1. decomposition of adsorbed Si(CH3)(OH) to adsorbed SiCH3 and adsorbed OH on the Ru(0001) surface: r2SCAN+rVV10//rev-vdW-DF2 (remark: the same calculation in rev-vdW-DF2 missed its lab check) energy barrier for the surface reaction from the adsorbed initial state 0.74 eV